r2SCAN meta-GGA predicts that Cu2CdGeSe2S2 (space group C2) has a strongest infrared line wavenumber of 354 1/cm, an intensity of the strongest IR band of 308 km/mol, a total intensity of the IR-active modes of 1474 km/mol and a largest ω_LO among the polar modes of 368 1/cm.